crystal & space group & method & remark & result \\
\hline
RbPt & Cmcm, orthorhombic & r2SCAN+rVV10 & the magnetic order is undecided & highest magnetic moment on any atom 0.12 Bohr magnetons; magnetisation μ$_{0M}$ 0.02 T; absolute spin polarisation at the Fermi level 30 %; FM stabilisation energy against the most favourable competing order 2.8 meV per magnetic atom \\
O3-sodium titanium disulfide & R$\bar{3}$m, rhombohedral & DFT (r2SCAN) & the magnetic order is undecided & highest magnetic moment on any atom 0.77 Bohr magnetons; magnetisation μ$_{0M}$ 0.00 T; absolute spin polarisation at the Fermi level 0.0 %; FM stabilisation energy against the most favourable competing order -2 meV per magnetic atom \\
CaLaBe$_{2}$Si$_{2}$ & P$\bar{3}$m1, trigonal & DFT (r2SCAN) & the magnetic order is undecided & highest magnetic moment on any atom 0.06 Bohr magnetons; magnetisation μ$_{0M}$ 0.03 T; absolute spin polarisation at the Fermi level 6 % \\
K$_{2}$PdP$_{2}$ & Cmcm, orthorhombic & r2SCAN+rVV10 & - & highest magnetic moment on any atom 0.10 Bohr magnetons; magnetisation μ$_{0M}$ 0.06 T; absolute spin polarisation at the Fermi level 24 % \\